Calculated properties

| Crystal | System | Theory | Remark | Result |
|---|---|---|---|---|
| single ruthenium adatom on a bare GaN(10-10) surface | - | HSE06+D3(BJ)//r2SCAN+rVV10 | the same calculation in r2SCAN+rVV10 missed its lab check on metal adatoms | adsorption energy from the free atom (negative if bound) -2.758 eV |
| substitutional N on the O site in amorphous In-Zn-O (In:Zn = 1:3) | at an O site originally bonded to Zn at 1.95 Å, Zn at 2.00 Å, Zn at 2.03 Å, In at 2.05 Å, Fermi level at the conduction band minimum, against ½N2 and ½O2 | r2SCAN | a learned potential made the glass; not checked against measurements, and a related check on crystals missed; one site in one model | formation energy (charge +1) 5.24 eV; formation energy (charge -1) 4.09 eV |
| freestanding (100)-oriented antipolar Pbca ZrO2 thin film with a thickness of 6 cation layers | indexed on a 10.1 × 5.3 × 5.1 Å cell, with 1 H2O taken up on each face per 27 Å² cell | LDA on r2SCAN+rVV10 geometries | not checked against measurements | energy relative to the bulk monoclinic (P21/c) phase and free H2O at 0 K 214.5 meV per cation; energy of the crystal that it was cut from relative to the bulk monoclinic (P21/c) phase 26.4 meV per cation |
| reaction Ir(cod)(Cp)* + O* → Ir(cyclo[CCHCHCHCH])(cod)* + OH* on Ir(111) | cod: 1,5-cyclooctadiene | r2SCAN+rVV10//rev-vdW-DF2 | this method puts whole depositions too far uphill | reaction energy (each species adsorbed separately) -2.85 eV |